| crystal | space group | case | method | surface energy per unit area [J m-2] |
|---|---|---|---|---|
| Y2SSeH2 | P-3m1 | (11-20) surface, 7.5 Å film | PET-OMAD-S (machine-learned potential) | 1.15 |